Calculated properties

## KBaP (F-43m), element: Ba
r²SCAN+rVV10, harmonic results
frequency of the lowest-lying optic mode at the Brillouin-zone centre from r2SCAN with van der Waals interactions (negative when imaginary): 117 cm^-1
maximum Γ-point phonon frequency ω_max (r²SCAN, no non-analytic term correction): 183 cm^-1
softest cell-doubling zone-boundary phonon in r2SCAN (imaginary frequencies given as negative): 58 cm^-1
r2SCAN imaginary soft-mode frequency (most negative value, 0 if none): 0 cm^-1
highest lattice vibrational frequency from the r2SCAN meta-GGA: 240 cm^-1
mean vibrational frequency from the r²SCAN functional: 124 cm^-1

## FrBaP (P4/nmm), element: Ba
r²SCAN+rVV10, harmonic results
frequency of the lowest-lying optic mode at the Brillouin-zone centre from r2SCAN with van der Waals interactions (negative when imaginary): 26 cm^-1
maximum Γ-point phonon frequency ω_max (r²SCAN, no non-analytic term correction): 203 cm^-1
softest cell-doubling zone-boundary phonon in r2SCAN (imaginary frequencies given as negative): 6 cm^-1
r2SCAN imaginary soft-mode frequency (most negative value, 0 if none): 0 cm^-1
highest lattice vibrational frequency from the r2SCAN meta-GGA: 229 cm^-1
mean vibrational frequency from the r²SCAN functional: 94 cm^-1

## Rb₂BaO₂ (P-3m1), element: Ba
r²SCAN+rVV10, harmonic results
frequency of the lowest-lying optic mode at the Brillouin-zone centre from r2SCAN with van der Waals interactions (negative when imaginary): 61 cm^-1
maximum Γ-point phonon frequency ω_max (r²SCAN, no non-analytic term correction): 356 cm^-1
softest cell-doubling zone-boundary phonon in r2SCAN (imaginary frequencies given as negative): 23 cm^-1
r2SCAN imaginary soft-mode frequency (most negative value, 0 if none): 0 cm^-1
highest lattice vibrational frequency from the r2SCAN meta-GGA: 369 cm^-1
mean vibrational frequency from the r²SCAN functional: 148 cm^-1

## TlScS₂ (P6₃/mmc), element: Tl
r²SCAN+rVV10, harmonic results
frequency of the lowest-lying optic mode at the Brillouin-zone centre from r2SCAN with van der Waals interactions (negative when imaginary): 29 cm^-1
maximum Γ-point phonon frequency ω_max (r²SCAN, no non-analytic term correction): 378 cm^-1
softest cell-doubling zone-boundary phonon in r2SCAN (imaginary frequencies given as negative): 19 cm^-1
r2SCAN imaginary soft-mode frequency (most negative value, 0 if none): 0 cm^-1
highest lattice vibrational frequency from the r2SCAN meta-GGA: 378 cm^-1
mean vibrational frequency from the r²SCAN functional: 171 cm^-1